Simulation summary

Formula  Symmetry  Theory  Cohesive energy [eV/atom]
Mg₂LiNaB₂N₄  C222  AFQMC  4.671
BeBa₃N₂Se  P4/mmm  AFQMC  4.107
InLiS₂  P-4m2  AFQMC  3.687
AgBO2  C2/m  AFQMC  5.213